First-principles data

Crystal	Symmetry	Case	Theory	Remark	log10 of the vacancy concentration per host atom required to trap 50% of the H at 100 °C	log10 of the vacancy concentration per host atom required to trap 50% of the H at 400 °C	log10 of the vacancy concentration per host atom required to trap 50% of the H at 800 °C
Ta4N5	I4/m	H trapped at a vacancy of N, the lowest of the inequivalent N sites	RPBE on rescaled r2SCAN geometries	not checked against measurements	-19.6	-10.9	-6.9